First-principles data

Task: estimate the PBEsol+DMFT result for C40 CrSi2 (space group P6222) (at 5 GPa).
Answer: highest long-lived on-site d-electron moment in the paramagnetic (PM) phase 0.051 μB and max. instantaneous d moment 1.796 μB

Q: What does PBEsol+DMFT give for LaPtNiSi (space group R3m)?
A: The highest long-lived on-site d-electron moment in the paramagnetic (PM) phase is 0.034 μB, the max. instantaneous d moment is 0.991 μB and the quasiparticle mass renormalization is 1.083.

Task: estimate the PBEsol+DMFT result for Rh2CuIn3 (space group Cmmm).
Answer: highest long-lived on-site d-electron moment in the paramagnetic (PM) phase 0.068 μB, max. instantaneous d moment 1.121 μB and quasiparticle mass renormalization 1.089

Q: What does PBEsol+DMFT give for MoGaOI4 (space group C2)?
A: The highest long-lived on-site d-electron moment in the paramagnetic (PM) phase is 0.929 μB, the max. instantaneous d moment is 1.877 μB and the quasiparticle mass renormalization is 2.314.

Q: What does PBEsol+DMFT give for Sc2CoAg (space group P4/mmm) (pressure: 6 GPa)?
A: The highest long-lived on-site d-electron moment in the paramagnetic (PM) phase is 0.369 μB, the max. instantaneous d moment is 1.466 μB and the quasiparticle mass renormalization is 1.366.

Q: What does PBEsol+DMFT give for CoPdNi4 (space group P3m1) (+2.4% uniaxial strain along [11-20], other dimensions held)?
A: The highest long-lived on-site d-electron moment in the paramagnetic (PM) phase is 1.379 μB, the max. instantaneous d moment is 1.816 μB and the quasiparticle mass renormalization is 2.846.

Q: What does PBEsol+DMFT give for V2Pd5Pt (space group I4/mmm)?
A: The highest long-lived on-site d-electron moment in the paramagnetic (PM) phase is 1.548 μB, the max. instantaneous d moment is 2.340 μB and the quasiparticle mass renormalization is 2.367.

Q: What does PBEsol+DMFT give for Sr2RuH6 (space group Fm-3m)?
A: The highest long-lived on-site d-electron moment in the paramagnetic (PM) phase is 0.044 μB and the max. instantaneous d moment is 1.187 μB.

Q: What does PBEsol+DMFT give for SrCu2O3 (space group Cmmm)?
A: The highest long-lived on-site d-electron moment in the paramagnetic (PM) phase is 0.789 μB and the max. instantaneous d moment is 0.918 μB.

Task: estimate the PBEsol+DMFT result for Ni5Pb (space group Cmmm) (constrained to the Ni5Ge lattice).
Answer: highest long-lived on-site d-electron moment in the paramagnetic (PM) phase 0.155 μB, max. instantaneous d moment 0.993 μB and quasiparticle mass renormalization 1.657

Q: What does PBEsol+DMFT give for Mn3Mo (space group Immm) (under biaxial strain of -2.4% in the (001) plane, other dimensions fixed)?
A: The highest long-lived on-site d-electron moment in the paramagnetic (PM) phase is 1.186 μB, the max. instantaneous d moment is 2.268 μB and the quasiparticle mass renormalization is 2.248.

Task: estimate the PBEsol+DMFT result for CoIn2 (space group I4/mcm).
Answer: highest long-lived on-site d-electron moment in the paramagnetic (PM) phase 0.230 μB, max. instantaneous d moment 1.401 μB and quasiparticle mass renormalization 1.399

Q: What does PBEsol+DMFT give for NbAl2Mn3 (space group P4/mmm)?
A: The highest long-lived on-site d-electron moment in the paramagnetic (PM) phase is 2.980 μB and the max. instantaneous d moment is 3.246 μB.

Q: What does PBEsol+DMFT give for FeRhCoSi (space group F-43m) (-1% strain applied along the [001] axis)?
A: The highest long-lived on-site d-electron moment in the paramagnetic (PM) phase is 2.684 μB and the max. instantaneous d moment is 2.848 μB.

Q: What does PBEsol+DMFT give for CaVSb2 (space group R3m)?
A: The highest long-lived on-site d-electron moment in the paramagnetic (PM) phase is 2.197 μB and the max. instantaneous d moment is 2.692 μB.

Task: estimate the PBEsol+DMFT result for MoAs2 (space group Pa-3).
Answer: highest long-lived on-site d-electron moment in the paramagnetic (PM) phase 2.035 μB and max. instantaneous d moment 2.584 μB

Task: estimate the PBEsol+DMFT result for RhNiAs (space group F-43m).
Answer: highest long-lived on-site d-electron moment in the paramagnetic (PM) phase 0.078 μB, max. instantaneous d moment 1.196 μB and quasiparticle mass renormalization 1.231

Q: What does PBEsol+DMFT give for WTiMoS6 (space group P3m1)?
A: The highest long-lived on-site d-electron moment in the paramagnetic (PM) phase is 0.043 μB, the max. instantaneous d moment is 1.733 μB and the quasiparticle mass renormalization is 1.075.

Task: estimate the PBEsol+DMFT result for TiV2Mn3 (space group P4/mmm).
Answer: highest long-lived on-site d-electron moment in the paramagnetic (PM) phase 0.348 μB, max. instantaneous d moment 2.054 μB and quasiparticle mass renormalization 1.439

Q: What does PBEsol+DMFT give for Ti6O (space group P-31m)?
A: The highest long-lived on-site d-electron moment in the paramagnetic (PM) phase is 0.075 μB, the max. instantaneous d moment is 1.646 μB and the quasiparticle mass renormalization is 1.239.

Q: What does PBEsol+DMFT give for PtNiAl2 (space group Fm-3m)?
A: The highest long-lived on-site d-electron moment in the paramagnetic (PM) phase is 0.052 μB, the max. instantaneous d moment is 0.924 μB and the quasiparticle mass renormalization is 1.127.

Q: What does PBEsol+DMFT give for Y3LuCo4C4 (space group I-42m)?
A: The highest long-lived on-site d-electron moment in the paramagnetic (PM) phase is 0.656 μB, the max. instantaneous d moment is 1.540 μB and the quasiparticle mass renormalization is 2.185.

Task: estimate the PBEsol+DMFT result for CoCu8 (space group I4/mmm).
Answer: highest long-lived on-site d-electron moment in the paramagnetic (PM) phase 1.247 μB, max. instantaneous d moment 1.677 μB and quasiparticle mass renormalization 3.093

Q: What does PBEsol+DMFT give for FeNi3 (space group I4/mmm) (constrained to the FePd3 lattice)?
A: The highest long-lived on-site d-electron moment in the paramagnetic (PM) phase is 2.862 μB and the max. instantaneous d moment is 2.976 μB.

Q: What does PBEsol+DMFT give for CrB-type NiB?
A: The highest long-lived on-site d-electron moment in the paramagnetic (PM) phase is 0.040 μB, the max. instantaneous d moment is 1.054 μB and the quasiparticle mass renormalization is 1.165.

Task: estimate the PBEsol+DMFT result for ordered Zr0.5Ti0.5N (space group P4/mmm).
Answer: highest long-lived on-site d-electron moment in the paramagnetic (PM) phase 0.146 μB, max. instantaneous d moment 1.451 μB and quasiparticle mass renormalization 1.191

Task: estimate the PBEsol+DMFT result for Pt7Ni2 (space group P-31m) (pressure: 2.5 GPa).
Answer: highest long-lived on-site d-electron moment in the paramagnetic (PM) phase 0.531 μB, max. instantaneous d moment 1.060 μB and quasiparticle mass renormalization 1.560

Task: estimate the PBEsol+DMFT result for Fe3CoNi2Ge2 (space group Fmmm).
Answer: highest long-lived on-site d-electron moment in the paramagnetic (PM) phase 1.831 μB and max. instantaneous d moment 2.314 μB

Q: What does PBEsol+DMFT give for MoMn2Pt (space group C2/m)?
A: The highest long-lived on-site d-electron moment in the paramagnetic (PM) phase is 1.190 μB, the max. instantaneous d moment is 2.341 μB and the quasiparticle mass renormalization is 2.471.

Task: estimate the PBEsol+DMFT result for HfCo2In (space group Fm-3m).
Answer: highest long-lived on-site d-electron moment in the paramagnetic (PM) phase 0.481 μB, max. instantaneous d moment 1.461 μB and quasiparticle mass renormalization 1.998

Task: estimate the PBEsol+DMFT result for TiCoAl5 (space group P4/mmm).
Answer: highest long-lived on-site d-electron moment in the paramagnetic (PM) phase 0.150 μB, max. instantaneous d moment 1.657 μB and quasiparticle mass renormalization 1.150

Q: What does PBEsol+DMFT give for CoSF (space group P3m1)?
A: The highest long-lived on-site d-electron moment in the paramagnetic (PM) phase is 0.000 μB and the max. instantaneous d moment is 1.372 μB.